Calculations on one impact of a neutral 50 eV Ar atom on (100)-oriented Si slab with a 2×1 reconstruction and every dimer atom singly terminated by Br (normal-incidence trajectory, lateral offset 0.93 Å from Br (2.1 Å above top) and 0.70 Å from Si (at top), T = 0 K, evaluated when the force on the projectile is greatest) with PBEsol on r²SCAN geometries (remark: not checked against measurements; one trajectory, not a mean) yield a potential energy (relative to the slab at rest and the projectile far away) of 21.35 eV.
With RPBE on r²SCAN geometries, we obtain for one impact of a neutral 50 eV Ar atom on (2×1)-O phase on Mo(110), with half a monolayer of O in threefold hollow sites (normal incidence, aimed at a point 0.1 Å from the middle of the widest gap between the top atoms, trajectory passing 1.57 Å from a Mo atom 0.1 Å below the top and 1.60 Å from a Mo atom 0.1 Å below the top, slab at 0 K, at peak force on the projectile) (remark: not checked against measurements; one trajectory, not a mean) a potential energy (relative to the slab at rest and the projectile far away) of 30.53 eV.